| formula | space group | system | theory | density of states within about 0.2 eV of the Fermi level [states/eV per atom] |
|---|---|---|---|---|
| CaCoNi2Ga4 intermetallic | R-3m | (11-20) surface, 8.0-Å-thick slab | HSE12s | 0.378 |
| LaCoBN | P4/nmm | (100) surface, 12.9-Å-thick slab | DFT (PBEsol) | 0.300 |